First-principles data

Crystal  Space group  Method  Remark  Magnetization M [μB/atom]
EuCu  P6_3/mmc  HSEsol  -  3.6
Co2Ag3Cu3  Amm2  HSE03  -  0.5
Mn6WFe  Amm2  PBEsol  doubtful  0.8
IrNi6Ag  P4/mmm  PBEsol  -  0.3